Simulation summary

With vdW-DF2, we obtain for NH3 adsorbed on bare Ru(10-10) (coverage 1.09 per nm², intact) a shortest N_ads–Ru_surf bond distance of 2.28 angstrom.